Computed values

Calculations on Ga3 Pd5 (0 1 0) (Pbam) (top layer half a layer of Ga, then Pd) with DFT-r2SCAN yield a mean surface energy of 1.43 J/m² and a mean tensile surface stress averaged over directions of 1.0 N/m.
Calculations on ordered Cd₀.₂₅Zn₀.₇₅Se (2 1 0) (P4̄3m) (top layer Cd (out of CdZn), then Se, half a layer of Zn and Se and, on the other side, top layer half a layer of Zn, then Se, Zn (out of CdZn) and Se) with DFT-r2SCAN yield a mean surface energy of 0.50 J/m² and a mean tensile surface stress averaged over directions of 0.1 N/m.
With DFT-r2SCAN, we obtain for the (1 0 3) facet of tantalum monoarsenide (TaAs) (I4₁md) (top layer Ta, then TaAs and, on the other side, top layer As, then TaAs) a mean surface energy of 1.86 J/m² and a mean tensile surface stress averaged over directions of 3.0 N/m.
Calculations on F1 Li1 N8 Si4 Sr4 (1 0 1) (P4nc) (top layer half a layer of F, then Sr and, on the other side, top layer SrF₀.₅ (out of SrF), then N) with DFT-r2SCAN yield a mean surface energy of 1.54 J/m² and a mean tensile surface stress averaged over directions of 0.7 N/m.
Calculations on Ag1 Bi2 S6 Sb1 (011̄2) (R3) (top layer S, then S and Bi and, on the other side, top layer Ag, then 2 S) with r2SCAN+rVV10 yield a mean surface energy of 0.48 J/m² and a mean tensile surface stress averaged over directions of 0.0 N/m.
Calculations on the (100) surface of Ta3Te4 (C2/m) (ending in Te over Ta) with DFT-r2SCAN yield a mean surface energy of 0.77 J/m² and a mean tensile surface stress averaged over directions of 0.1 N/m.
Calculations on the (100) surface of HgZnS2 (P-4m2) (ending in ZnS over HgS and, on the other side, ending in HgS over ZnS) with DFT-r2SCAN yield a mean surface energy of 0.37 J/m², a filled surface states above valence top of 0.23 eV and a mean tensile surface stress averaged over directions of 0.3 N/m.
With DFT-r2SCAN, we obtain for Li4 O5 Ta1 (1 0 1) (I4/m) (top layer half a layer of Li, then O) a mean surface energy of 0.91 J/m² and a mean tensile surface stress averaged over directions of -0.2 N/m.
With DFT-r2SCAN, we obtain for As1 Sc5 Se4 (0 1 1) (Immm) (top layer Se, then Sc, Se, Sc, Se, Sc and Se and, on the other side, top layer Sc, then As) a mean surface energy of 0.79 J/m² and a mean tensile surface stress averaged over directions of 1.2 N/m.
With r2SCAN+rVV10, we obtain for the (0 4 1) facet of hafnium pentatelluride (HfTe₅) (Cmcm) (top layer Te (out of 3 Te), then Te, Hf, 3 Te, 2 Te (out of 3 Te) and Te and, on the other side, top layer Te (out of 3 Te), then Te, Te, Hf, Te, 3 Te, 2 Te (out of 3 Te) and Te) a mean surface energy of 0.23 J/m² and a mean tensile surface stress averaged over directions of 0.1 N/m.
With r2SCAN+rVV10, we obtain for S4 Sn1 Sr3 (1 0 1) (I4/mmm) (top layer SnS, then SrS and, on the other side, top layer SrS, then SrS and SrS) a mean surface energy of 0.69 J/m² and a mean tensile surface stress averaged over directions of 0.4 N/m.
Calculations on C₁₂H₈Hg₂I₄N₆ (1 1 1) (P1̄) (top layer I (out of C₂N₂I), then I and, on the other side, top layer 2 H, then H, C₂N₂ (out of C₂N₂I) and CN) with r2SCAN+rVV10 yield a mean surface energy of 0.18 J/m², a filled surface states above valence top of 0.15 eV and a mean tensile surface stress averaged over directions of 0.0 N/m.
Calculations on Mn1 Nb1 O6 Sr2 (1 1 0) (I4/m) (top layer O, then MnNbO₂ and, on the other side, top layer Sr₂O₂, then O) with DFT-r2SCAN yield a mean surface energy of 1.12 J/m² and a mean tensile surface stress averaged over directions of 1.7 N/m.
Calculations on Ag4 Ba1 Mg2 (1 0 1) (I4/mmm) (top layer Ba, then Mg and, on the other side, top layer Mg, then 2 Ag) with DFT-r2SCAN yield a mean surface energy of 0.76 J/m² and a mean tensile surface stress averaged over directions of 0.6 N/m.
Calculations on Cr8 P5 (0 1 0) (Amm2) (top layer P, then Cr and, on the other side, top layer Cr, then Cr and P) with DFT-r2SCAN yield a mean surface energy of 1.24 J/m² and a mean tensile surface stress averaged over directions of -0.3 N/m.
With DFT-r2SCAN, we obtain for Al3 O2 Y9 (101̄1) (P3̄m1) (top layer Y₃Al₃, then Y₆O₂ and, on the other side, top layer Y₆O₂, then Y₃Al₃) a mean surface energy of 1.05 J/m² and a mean tensile surface stress averaged over directions of 1.7 N/m.
With DFT-r2SCAN, we obtain for ordered Mg₀.₇₅Zn₀.₂₅O (2 1 0) (P4̄3m) (top layer half a layer of Mg, then half a layer of O, Mg (out of MgZn) and 2 O and, on the other side, top layer Zn (out of MgZn), then half a layer of O, half a layer of Mg and 2 O) a mean surface energy of 1.94 J/m², a filled surface states above valence top of 0.83 eV, an empty surface states below conduction bottom of 0.17 eV and a mean tensile surface stress averaged over directions of 0.0 N/m.
With DFT-r2SCAN, we obtain for Ba2 Ir1 Pt1 Zn6 (1 1 1) (Fm3̄m) (top layer Pt, then BaZn₃ and, on the other side, top layer BaZn₃, then Ir) a mean surface energy of 1.03 J/m² and a mean tensile surface stress averaged over directions of 0.5 N/m.
With DFT-r2SCAN, we obtain for skutterudite YRu₄P₁₂ (2 1 1) (top layer P, then YRu (out of YRu₂) and P and, on the other side, top layer Ru (out of YRu₂), then P) a mean surface energy of 1.64 J/m² and a mean tensile surface stress averaged over directions of -0.6 N/m.
Calculations on Al1 Ga3 Sr3 (0 0 1) (C2/m) (top layer SrGa, then Sr and, on the other side, top layer SrGa, then SrGa, SrGa and Sr) with DFT-r2SCAN yield a mean surface energy of 0.74 J/m² and a mean tensile surface stress averaged over directions of 0.7 N/m.
With DFT-r2SCAN, we obtain for Al1 C3 Zr4 (0001) (P6₃/mmc) (top layer Al, then Zr and, on the other side, top layer Zr, then C) a mean surface energy of 1.93 J/m² and a mean tensile surface stress averaged over directions of 1.7 N/m.
Calculations on the (101) surface of Cu2ZnSnSe4 (I-42m) (ending in half a plane of Zn over Se) with DFT-r2SCAN yield a mean surface energy of 0.51 J/m² and a mean tensile surface stress averaged over directions of -0.2 N/m.
Calculations on the (111) surface of inverse perovskite Ba3PbO (Pm-3m) (ending in O over Ba3Pb and, on the other side, ending in Ba3Pb over O) with r2SCAN+rVV10 yield a mean surface energy of 0.86 J/m² and a mean tensile surface stress averaged over directions of 0.1 N/m.
Calculations on the (110) surface of Cu9Fe9S16 (P-42m) (ending in Cu2Fe2S4 over Cu2Fe2S4 and Cu3Fe3S4 and, on the other side, ending in Cu2Fe2S4 over Cu3Fe3S4) with DFT-r2SCAN yield a mean surface energy of 0.58 J/m² and a mean tensile surface stress averaged over directions of 0.2 N/m.